- Cl on O's site in amorphous In-Ga-Zn oxide (In:Ga:Zn = 10:1:1), mean over sites, Fermi level at the conduction band minimum, against ½Cl2 and ½O2: HSE06 (relaxed in HSE06) (remark: a learned potential made the glass; not checked against measurements; some sites trap no further electrons) formation energy (charge +1) 1.44 eV
- OH-terminated amorphous SiO2 (4.1 OH nm⁻²), reaction O-H* + AlMe2(OiPr) → O-AlMe2* + iPrOH (AlMe2(OiPr) = isopropoxodimethylaluminium) at a full inhibitor layer of bis(dimethylamino)dimethylsilane (bound by SiMe2(NMe2)2 + H* → SiC4H12N* + C2H7N; 2.1 per nm²), less one molecule per cell,, 1.45 nm² cell: HSE06-D3(BJ)//r²SCAN+rVV10 (remark: not checked against measurements; one patch of a glass that a learned potential made; the reference layer relaxed to a lower form; the slab has a lower form) transition-state energy (relative to the separated reactants) -0.89 eV, activation barrier (from the adsorbed state) 0.71 eV, reaction energy (from the separated reactants to the adsorbed products) -1.78 eV, reaction energy (from the separated reactants to the separated products) -0.39 eV
- bare (-111) surface of monoclinic ZrO2, surface Zr atom (bonded to 6 O, and to O of the adsorbate; 1.4 Å below the adsorbate-free surface's top heavy atom; one of 2 alike) beside reacted hexafluoroacetylacetone (enol) (split into C5HF6O2 (on Zr) and H (on O)), coverage 0.75 per nm²: HSE06 ΔSCF on r²SCAN+rVV10 geometries (remark: its lab check passed, but had no case like this; its calibration, in a metal, may not carry over; other products may be lower; less sure for a transition metal in a compound) core-level Zr 3d5/2 binding energy (from the vacuum level of the adsorbate-free surface, calibrated to one measured line) 186.88 eV
- otherwise clean Si(001)-2×1, reaction BH2* → BH* + H* (decomposition of an adsorbed fragment; the group's H moves to a surface Si atom that is three or more bonds from its site, and its B atom bonds to a surface Ge atom that is bonded to its site) at the two atoms of one dimer (Ge-BH2 and Ge-H), 2.36 nm² cell: r²SCAN+rVV10 (remark: not checked against measurements; the surface rearranged as it relaxed) reaction energy (to the product, at the best site found) -1.00 eV
- tetragonal P42/nmc Hf0.5Zr0.5O2 co-doped with La on 3.12% of cation sites and F on 1.56% of anion sites, stress-free, one quasi-random Zr16Hf15LaO63F cell: r2SCAN (remark: not checked against measurements) shortest edge of the pseudocubic cell 5.101 Å, middle edge of the pseudocubic cell 5.106 Å, longest edge of the pseudocubic cell 5.236 Å
- B3 AlSb, Fe interstitial: DD-RSH-CAM (remark: a lower state may be missing; not converged with the cell's size; this method missed its lab check on levels) emission width at 300 K (electron capture at charge +2) 0.20 eV
- amorphous Si3N4 with 4.3×10¹⁴ cm⁻² NH2 and 4.3×10¹⁴ cm⁻² NH, tricarbonyl(2,3-dimethylbutadiene)ruthenium adsorbed on a full inhibitor layer of acetic acid (bound by AcOH + NH2* → C2H3O2* + NH3; 4.3 per nm²), less one molecule per cell,, 1.16 nm² cell: transition-state theory on r²SCAN+rVV10 (remark: not checked against measurements; one patch of a glass that a learned potential made; the slab has a lower form; with estimated vibrations) Arrhenius activation energy of molecular desorption (250 °C) 0.67 eV, log10 of the prefactor of molecular desorption in s⁻¹ (250 °C) 18.4, log10 of the rate constant of molecular desorption in s⁻¹ (150 °C) 10.5, log10 of the rate constant of molecular desorption in s⁻¹ (250 °C) 12.0, log10 of the rate constant of molecular desorption in s⁻¹ (350 °C) 13.0
- elementary step CNH2* → CNH* + H* at the Al/Ir-terminated (110) surface of IrAl: RPBE//rev-vdW-DF2 activation barrier from the adsorbed reactant 1.34 eV